| formula | symmetry | case | theory | remark | result |
|---|---|---|---|---|---|
| ZnCd₅Se₆ | P1, no. 1 | neutral vacancy on the Se sublattice (site 5 of 6), vs. pure elements, 24 atoms/cell | r2SCAN | - | energy of formation 2.90 eV |
| La2InGa | P4/mmm | Cu substituting for Ga, 1 in 8 | HSE06 | - | ΔE_sub 0.98 eV |
| SnVS₂Se₂ | Pm, no. 6 | - | r2SCAN+D3(BJ) | - | E_form -0.65 eV/atom |
| CsAlTe2 | C2/c | - | r2SCAN | - | effective mass of electrons 0.69 m0 |
| SnHfS₄ | C2/m, no. 12 | As substitutional on S (next to 2 Hf and 1 Sn), 1-in-24 replacement | PBEsol | doubtful: it includes the strain energy of another functional's geometry | ΔE_sub 2.47 eV |
| ScNi8Au3 | R3m | neutral Sc-on-Au antisite (next to 3 Au, 12 Ni and 1 Sc), 36-atom cell | PBEsol | - | average outward breathing displacement of the defect's nearest neighbours -0.001 Å; maximum atomic displacement in the host lattice 0.075 Å |
| Zr₆N₅O | C2/m, no. 12 | - | BLYP | doubtful: it includes the strain energy of another functional's geometry | E_form -2.02 eV/atom |
| Ta₄N₅ | - | thin film exposing the (100) face, about 14 Å thick, with carbon in place of the outermost nitrogen | r2SCAN | - | D(E) averaged from about 0.2 eV below to about 0.2 eV above EF 0.285 states/eV per atom |
| Y8C3NS4 | R-3m | neutral S vacancy (site 1 of 2), 32-atom cell, from the pure elements | AM05 | doubtful: it includes the strain energy of another functional's geometry | energy of formation 4.79 eV |
| Zr4Ru | I4/m | neutral Zr vacancy, 25-atom cell, Ru-rich | HSE06 | doubtful: it includes the strain energy of another functional's geometry | energy of formation 2.15 eV |
| SrGeF₆ | Fm3̄m, no. 225 | (1 1 0) surface plane, slab thickness = 8.9 Å | WC | - | calculated minimum direct energy gap 4.349 eV |
| Sc5In2Al | I4/mmm | - | r2SCAN | - | average volume per atom 22.1 Å^3/atom |